First-principles data

| Crystal | Space group | Case | Method | Remark | ω_max(Γ) [1/cm] |
|---|---|---|---|---|---|
| CsMgAgS2 | Cmme | - | r2SCAN+D3(BJ) | without LO-TO splitting | 397 |
| TaTi3C2As2 | P3m1 | - | PBEsol | without LO-TO splitting | 634 |
| CoIrZrMg | F-43m | - | r²SCAN | without LO-TO splitting | 313 |
| SnCoLa3 | Pm-3m | +1.6% biaxial strain in the (111) plane, other dimensions held | SevenNet-l3i5 (machine-learned potential) | without LO-TO splitting | 145 |